DFT results

We ran PBE0-D3(BJ) on the gas-phase reaction AlH3(AsH3) → AlH3 + AsH3 and found that its reactant Al-As distance to the leaving group is 2.627 Å, its summed Wiberg-Mayer bond order to the departing ligand is 0.55, its relaxed stretching force constant of the bond being broken is 50 N/m, its q_Bader(LG), reactant (LG = leaving group) is 0.03 e and its D_e to unrelaxed fragments is 72 kJ/mol.